DFT results

Compound & Method & Remark & Result \\
\hline
Pmc21 InGaN2(010) [wurtzite (10-10)] on R-3 ZnSnF6(01-12) & r²SCAN+rVV10 with HSE06 band edges & - & band offset VBM(InGaN₂) − VBM(ZnSnF₆) 3.25 eV; band offset CBM(InGaN₂) − CBM(ZnSnF₆) -1.49 eV \\
R-3m RbTmS2(10-14) on P-3m1 ZrSe2(0001), fit 2 & r²SCAN+rVV10 & - & work per unit area to separate the interface into two free surfaces 0.305 J/m²; d_min (film–substrate) 3.21 Å; interfacial dipole -0.628 eV \\
P21/c Pd7Se2(10-1) on Fm-3m TiC(100) & r²SCAN+rVV10 & - & work per unit area to separate the interface into two free surfaces 2.49 J/m²; d_min (film–substrate) 2.03 Å; contact potential difference Φ(Pd₇Se₂) − Φ(TiC) 0.396 eV \\
1L HfSe₂/Pt₃Sn (111) interface & r²SCAN+rVV10 with HSE06 band edges & this method failed a lab check: a barrier's change between two contacts, against spectra & electron injection barrier 0.307 eV; hole injection barrier 0.829 eV \\
hexagonal NbN (101̄1)/Ba₃V₂O₈ (011̄2) interface & r²SCAN+rVV10 with HSE06 band edges & this method failed a lab check: a barrier's change between two metals on one substrate & electron injection barrier 0.640 eV; hole injection barrier 4.70 eV \\
SbI₃ (101̄1) on a SnO₂ (110) substrate & r²SCAN+rVV10 & - & work per unit area to separate the interface into two free surfaces 0.706 J/m²; d_min (film–substrate) 2.00 Å; interfacial dipole -0.737 eV \\
Au (111) on a NiPS₃ (001) substrate & r²SCAN+rVV10 & - & d_min (film–substrate) 2.97 Å; interfacial dipole 0.377 eV \\
BaCu₂S₂ (100)/CaSe (100) junction & r²SCAN+rVV10 with HSE06 band edges & - & band offset VBM(BaCu₂S₂) − VBM(CaSe) 0.356 eV; band offset CBM(BaCu₂S₂) − CBM(CaSe) -0.459 eV \\
BiFeO₃ (112̄0)/BaMg₂Sb₂ (101̄1) junction & r²SCAN+rVV10 with HSE06 band edges & - & band offset VBM(BiFeO₃) − VBM(BaMg₂Sb₂) -2.52 eV; band offset CBM(BiFeO₃) − CBM(BaMg₂Sb₂) -0.308 eV \\
YCuO₂ (112̄0)/CaNb₂O₄ (100) junction & r²SCAN+rVV10 with HSE06 band edges & - & band offset VBM(YCuO₂) − VBM(CaNb₂O₄) -0.963 eV; band offset CBM(YCuO₂) − CBM(CaNb₂O₄) 0.873 eV \\
Fe (100)/Sr₃Sn₂O₇ (100) interface & r²SCAN+rVV10 with HSE06 band edges & this method failed a lab check: a barrier's change between two metals on one substrate & electron injection barrier 0.0573 eV; hole injection barrier 4.07 eV \\
Ba₂In₂O₅ (100) on a CaHCl (001) substrate & r²SCAN+rVV10 & - & work per unit area to separate the interface into two free surfaces 0.661 J/m²; d_min (film–substrate) 2.28 Å; interfacial dipole -1.37 eV \\
Ga/GaAs (100) stack & DFT-r2SCAN & - & interface energy E_int 0.786 J/m² \\
Fddd Sc2Se3(001) on Cc Cu2GeS3(010) & r²SCAN+rVV10 & - & work per unit area to separate the interface into two free surfaces 1.13 J/m²; d_min (film–substrate) 2.41 Å; interfacial dipole -0.612 eV \\
Mg (101̄0) on a Mg₃Nb₆O₁₁ (0001) substrate & r²SCAN+rVV10 & - & d_min (film–substrate) 2.02 Å; interfacial dipole 0.968 eV \\
delta-TiN & DFT-r2SCAN & - & energy released upon reaction with solid Ni 0.00 eV per Ni atom; weight gain in the first step of nickel uptake 0.0 % \\